First-principles data

Q: What does r2SCAN give for the scandium copper silicide ScCu₆Si₂ in P4/mmm?
A: The magnetic moment is 0.00 Bohr magnetons per atom.

Q: What does r2SCAN+U ΔSCF give for the barium scandium oxide Ba₃Sc₄O₉ in R-3m (site: Ba2)?
A: The ΔE_Stokes(Ce³⁺) is 0.50 eV.

Task: estimate the r2SCAN+U result for the barium vanadium oxide Ba₃VO₅ in I4/mcm.
Answer: average volume per atom 17.4 Å³ per atom

Task: estimate the r2SCAN+rVV10 result for LaCuZn₃ intermetallic in Cmcm.
Answer: magnetic moment 0.00 Bohr magnetons per atom

Task: estimate the r2SCAN result for PdCu₃Au₄ intermetallic in P4/mmm.
Answer: E_form -0.08 eV/atom

Task: estimate the r2SCAN result for a neutral Ge vacancy in Ag₂GeMgO₄ in I-4 (Ge-rich growth conditions).
Answer: formation energy E_f 9.41 eV

Task: estimate the r2SCAN result for the (100) surface of half-Heusler ScPdBi in F-43m (remark: on (100), S next to Pd and Sc, H to Pd).
Answer: activation barrier E_a for H₂S(ads) dissociation calculated with the r2SCAN functional 0.16 eV

Q: What does r2SCAN give for the (102) surface of Cu2MgSnSe4 in I-42m?
A: The non-dissociative H₂ adsorption energy with the r2SCAN functional is -0.10 eV.

Task: estimate the r2SCAN result for the lithium magnesium silicide Li₄MgSi in P-3m1.
Answer: average volume per atom 16.6 Å³ per atom

Task: estimate the r2SCAN+rVV10 result for the beryllium cadmium tin phosphide BeCdSn₂P₄ in I-4.
Answer: B_0 74 GPa

Q: What does PET-MAD, on structures that it relaxed and DFT didn't give for the (11-20) surface of Zr3Ru4In in R-3m (remark: on (11−20), next to Ru and Zr)?
A: The E_ads(dissociated H₂O, adjacent fragments, MLIP//MLIP) is -2.05 eV.

Q: What does r2SCAN give for the (101) surface of plutonium aluminum silicide Pu₂Al₃Si₄ in Cmce (remark: on (101), next to Al and Pu)?
A: The activation barrier E_a for H₂(ads) dissociation calculated with the r2SCAN functional is 0.18 eV, the r2SCAN H₂(g) dissociative chemisorption barrier is 0.029 eV, the r2SCAN energy of H₂ fragments coadsorbed on neighboring sites is -0.33 eV and the E_TS for H₂ dissociation in r2SCAN is 0.03 eV.

Task: estimate the r2SCAN result for orthorhombic cerium(III) vanadium(III) oxide.
Answer: elongation of the Wulff polyhedron 1.03, flatness of the crystal's equilibrium form 1.03, ⟨γ⟩_Wulff 1.371 J/m^2, 5 nm particle formation energy -3.117 eV/atom and Wadell sphericity of the Wulff polyhedron 0.93

Task: estimate the r2SCAN result for the (210) surface of molybdenum manganese boride MoMn₃B₄ in Pm (slab: large).
Answer: ΔE_H* (r2SCAN) -0.60 eV, E_ads of OH (r2SCAN) -0.851 eV and r2SCAN adsorption energy of H relative to that of OH 0.25 eV

Task: estimate the r2SCAN result for antiperovskite Mn3ZnN in Pm-3m (remark: the magnetic order is undecided).
Answer: magnetic moment 2.05 Bohr magnetons per atom

Task: estimate the r2SCANh result for BBi₇O₂₈Si₈ in C2.
Answer: calculated energy band gap 3.63 eV